Computed values

[r2SCAN] C (space group Fd-3m), cleavage through a sheet of interstitial H in the (111) plane, 36.48 H per nm² or 2 per primitive cell of the plane, neutral cell, cut between atomic planes 1.54 Å apart, with H in the crystal before cleaving (remark: the guests by themselves already part the crystal): H QTAIM charge (lower of 2 unique values) = -0.03 e, Bader charge on H (higher of 2 distinct values) = -0.02 e, shortest H-C interatomic distance = 1.104 Å, expansion perpendicular to the sheet = 3.12 Å
[CCSD(T)//ωB97X-D3(BJ)] reaction of Ni(CH2CHCH2)2 with HI to form Ni(CH2CHCH2)I and CH3CHCH2 in the gas phase (remark: the same calculation in ωB97M-V missed its lab check on transition metals' reaction enthalpies; a large T1 diagnostic): 298 K reaction enthalpy = -44.3 kJ/mol